Calculated properties

| Formula | Space group | Case | Method | Remark | Specific surface energy [J/m²] |
|---|---|---|---|---|---|
| Ag2 Al2 Sr1(100) surface | I4/mmm | 6.5 Å film | DFT (PBEsol) | - | 1.0 |
| CoAsS | Pmn21 | (010) surface, 13.6 Å film | SevenNet-l3i5 (machine-learned potential) | - | 1.7 |
| ZrGa2Al3 | C2/c | (001) surface, 11.7 Å film | DFT-LDA | doubtful: it includes the strain energy of another functional's geometry | 1.1 |
| Rh2 Y1 Zn2(100) surface | P4/mbm | 7.2 Å film | rev-vdW-DF2 | doubtful: it includes the strain energy of another functional's geometry | 1.9 |
| Cd3 S3 Te2 Zn2(010) surface | Cm | 6.3 Å film | DFT (PBEsol) | - | 0.4 |
| Cs1 H6 K1 Si1(110) surface | F-43m | 11.4 Å film | PBEsol+D3(BJ) | doubtful: it includes the strain energy of another functional's geometry | 0.3 |
| Mg2 Pd3 Sn2(11-20) surface | R3m | 11.2 Å film | DFT (PBEsol) | - | 1.1 |
| V5Mo | C2/m | (110) surface, 11.0 Å film | MACE-MPA-0 (machine-learned potential) | - | 2.8 |
| rock salt neodymium(III) nitride(110) surface | - | 3.5 Å film | PET-OMat-S (machine-learned potential) | - | 1.0 |
| Au1 Mn1 Zn2(100) surface | I-4m2 | 6.0 Å film | PET-OMat-S (machine-learned potential) | - | 1.1 |
| SrCaAuN | Cmcm | (001) surface, 9.8 Å film | PBEsol+D3(BJ) | - | 1.2 |
| Al1 Cu1 Ni1 Ti1(110) surface | F-43m | 8.3 Å film | r2SCAN+rVV10 | doubtful: it includes the strain energy of another functional's geometry | 2.3 |
| Bi2 Cs1 Rb1 S4(100) surface | C2 | 19.6 Å film | HSE06 hybrid DFT | doubtful: it includes the strain energy of another functional's geometry | 0.2 |
| In2 Mn1 Ni1 O6(010) surface | P21/c | 5.3 Å film | vdW-DF2 | doubtful: it includes the strain energy of another functional's geometry | 1.2 |
| CdZnS2 | Cm | (010) surface, 5.9 Å film | PBEsol+D3 | doubtful: it includes the strain energy of another functional's geometry | 0.7 |
| Al3 Si2 Y2(001) surface | C2/m | 19.3 Å film | HSE06 hybrid DFT | doubtful: it includes the strain energy of another functional's geometry | 1.3 |
| Ga2 Ge1 Te1(110) surface | I-42d | 4.2 Å film | DFT (PBEsol) | - | 0.5 |
| Pd2Si | Fm-3m | (311) surface, 11.9 Å film | r2SCAN+SOC | - | 1.6 |
| damiaoite (PtIn2) | - | (311) surface, 3.8 Å film | DFT-LDA | doubtful: it includes the strain energy of another functional's geometry | 1.3 |
| CaCuBi | F-43m | (110) surface, 7.0 Å film | DFT (PBEsol) | - | 0.8 |
| Cd4 Hg1 S4 Se1(010) surface | Imm2 | 8.3 Å film | r2SCAN meta-GGA | - | 0.4 |
| Al1 In3 P4(11-20) surface | R-3m | 3.8 Å film | HSE06 hybrid DFT | doubtful: it includes the strain energy of another functional's geometry | 0.5 |
| In2 Te1(0001) surface | P-3m1 | 11.0 Å film | WC | doubtful: it includes the strain energy of another functional's geometry | 0.4 |
| In1 Pt1 Th1(10-10) surface | P-62m | 6.5 Å film | N12 | doubtful: it includes the strain energy of another functional's geometry | 1.6 |